Ag4IrO4 (space group I422)
functional: r²SCAN
average volume per atom: 14.4 Å^3/atom